orthorhombic AlTi2O5 (Cmcm, orthorhombic) by r2SCAN+U => hole mass (along c) 0.64 m_e, hole mass (along b) 3.3 m_e, hole mass (along a) 13 m_e
monoclinic CrS2IO8 (C2/m, monoclinic) by r2SCAN+U => formation energy -1.5 eV per atom
monoclinic K3MoO3(PO4) (C2/m, monoclinic) by r2SCAN shifted to the HSE06 gap => onset of direct absorption at 1 per μm 5.01 eV, theoretical onset above band gap 0.11 eV, onset of direct absorption at 10 per μm 5.40 eV, direct absorption at 589 nm 0.00 per μm, efficiency of an ideal solar cell 0.5 μm thick by direct absorption 0.0 %
tetragonal YIr2Zn4 (P42/mnm, tetragonal) by r²SCAN => states at Fermi level with spin-orbit coupling 0.42 per eV per atom, cohesive energy with spin-orbit coupling 3.68 eV/atom
LiMg2ReN4 (Pmn21) by r²SCAN => electron mass (along a) 1.4 m_e, electron mass (along c) 1.9 m_e, electron mass (along b) 5.0 m_e
triclinic C13H17NO4 (P-1, triclinic) by r2SCAN+rVV10 => mean Bader basin volume (C) 8.9 Å³, mean Bader basin volume (H) 6.2 Å³, mean Bader basin volume (O) 16.3 Å³, mean Bader basin volume (N) 12.8 Å³
monoclinic Cr3Al8 (C2/m, monoclinic) by HSE06 => theoretical band gap 0.0 eV
tetragonal Ba2Sr2Bi2S (I4/mmm, tetragonal) by r2SCAN+rVV10 => energy above hull 17 meV/atom, cohesive energy 3.88 eV/atom, density 5.37 g/cm³, formation energy with spin-orbit coupling -1.504 eV/atom